First-principles data

| compound | symmetry | system | theory | remark | median free path (heat carriers) [nm] | median speed (heat carriers) [km/s] | median lifetime (heat carriers) [ps] |
|---|---|---|---|---|---|---|---|
| beta-Ga2O3 | C2/m | at 600 K | r²SCAN | - | 27 | 3.6 | 7.0 |
| tetragonal CrGeSbO6 | P42nm | T/K = 300 | r2SCAN+U | - | 120 | 4.3 | 22 |
| GeNb2O6 | Cc | at 600 K | r²SCAN | - | 15 | 3.1 | 4.9 |
| tetragonal ThAgPO | P4/nmm | T/K = 600 | r²SCAN | These force constants put the top of the spectrum at 499 cm⁻¹, where frozen waves give 563, so the fit is doubtful | 4.3 | 2.2 | 2.6 |
| rutile SnO2 | P42/mnm | T/K = 600 | r²SCAN | - | 31 | 3.7 | 7.8 |
| triclinic NbS2Br2 | P-1 | T/K = 300 | r2SCAN+rVV10 | - | 45 | 2.4 | 16 |
| orthorhombic PtGe2 | Pnnm | T/K = 600 | r²SCAN | - | 31 | 2.4 | 12 |
| monoclinic Sr2Cu2HfS5 | C2/m | T/K = 300 | r²SCAN | - | 12 | 2.1 | 6.1 |